Calculated properties

We ran RPBE on the UCu5 (111) surface (space group F-43m, cubic) and found that its RPBE-calculated carbon adsorption energy ΔE_C* is 1.99 eV.